DFT results

HfO2 (Pca21), Y on Hf's site, charge +1, spin 1, about C1 symmetry, nucleus: Hf with 7 O at 2.02 to 2.18 Å, 2.18 Å from the atom with the most spin / HSE06 hybrid DFT (remark: a lower, rearranged state exists; the defect's images may have set the spin's place; the electron may be partly the host's own; the isotropic part lacks core polarization) / principal ¹⁷⁷Hf hyperfine value (smallest in size): -13.9 MHz / principal ¹⁷⁷Hf hyperfine value (middle in size): -14.6 MHz / principal ¹⁷⁷Hf hyperfine value (largest in size): -15.4 MHz